DFT results

ordered CaSe0.8S0.2 (space group Immm), at a temperature of 600 K
functional: r2SCAN+rVV10
phonon frequency below which 50% of the heat is carried for a grain size of 100 nm: 90 cm-1
phonon frequency below which 90% of the heat is carried for a grain size of 100 nm: 142 cm-1

Sr3MoO6 (space group R-3)
functional: r²SCAN
Sr root mean square displacement (1D RMSD) at 0 K: 0.040 angstrom
Mo root mean square displacement (1D RMSD) at 0 K: 0.033 angstrom
O root mean square displacement (1D RMSD) at 0 K: 0.058 angstrom

TiRhAs (space group Pnma)
functional: r2SCAN+SOC
remark: The undoped crystal's own electrons and holes change the coefficient by 10 μV/K or more up to 10²¹ per cm³ at 300 K, up to 10²¹ at 600 K and up to 10²¹ at 900 K, and the second set's often at heavier doping and lower temperature too. Those values hang on the overlap, and on giving electrons and holes the same relaxation time. r2SCAN can close a real gap. HSE06 gives these bands no gap
intrinsic σ/τ along the a axis at 300 K: 24 ×10¹⁸ per Ω m s
intrinsic σ/τ along the a axis at 600 K: 31 ×10¹⁸ per Ω m s
intrinsic σ/τ along the a axis at 900 K: 37 ×10¹⁸ per Ω m s
undoped electrical conductivity over relaxation time along the b axis at 300 K: 18 ×10¹⁸ per Ω m s
undoped electrical conductivity over relaxation time along the b axis at 600 K: 28 ×10¹⁸ per Ω m s
undoped electrical conductivity over relaxation time along the b axis at 900 K: 38 ×10¹⁸ per Ω m s

NaLuCl4 (space group Pbcn)
functional: r2SCAN+rVV10
first moment of the normalized sodium partial phonon density of states: 151 cm-1
first moment of the normalized lutetium partial phonon density of states: 105 cm-1
first moment of the normalized chlorine partial phonon density of states: 165 cm-1

Zn3Al2Te6 (space group R3), conduction electrons
functional: HSE06+SOC
thermopower at 900 K for a doping level of 1e+18 cm⁻³: -748 μV K⁻¹
thermopower at 900 K for a doping level of 1e+19 cm⁻³: -549 μV K⁻¹
thermopower at 900 K for a doping level of 1e+20 cm⁻³: -351 μV K⁻¹
thermopower at 900 K for a doping level of 1e+21 cm⁻³: -156 μV K⁻¹

Ba3Al2P4 (space group Pnma)
functional: r2SCAN+rVV10
rms displacement of P along the a axis at 298 K: 0.100 angstrom
rms displacement of P along the b axis at 298 K: 0.097 angstrom
rms displacement of P along c at 298 K: 0.096 angstrom

CaBPO5 (space group P3121), holes
functional: HSE06+SOC
thermopower at 600 K for a doping level of 1e+18 cm⁻³: 724 μV K⁻¹
thermopower at 600 K for a doping level of 1e+19 cm⁻³: 525 μV K⁻¹
thermopower at 600 K for a doping level of 1e+20 cm⁻³: 327 μV K⁻¹
thermopower at 600 K for a doping level of 1e+21 cm⁻³: 126 μV K⁻¹

Ba2MgBi2 (space group Cmc21), free holes
functional: r2SCAN+SOC
remark: The undoped crystal's own electrons and holes change the coefficient by 10 μV/K or more up to 10¹⁸ per cm³ at 600 K and up to 10¹⁹ at 900 K, and the second set's often at heavier doping and lower temperature too. Those values, of which some even have their sign reversed, hang on the gap, and on giving electrons and holes the same relaxation time. r2SCAN usually makes a gap too narrow. HSE06 gives these bands a gap of 0.47 eV
thermopower at 300 K for a doping level of 1e+18 cm⁻³: 381 μV K⁻¹
thermopower at 300 K for a doping level of 1e+19 cm⁻³: 206 μV K⁻¹
thermopower at 300 K for a doping level of 1e+20 cm⁻³: 95 μV K⁻¹
thermopower at 300 K for a doping level of 1e+21 cm⁻³: 17 μV K⁻¹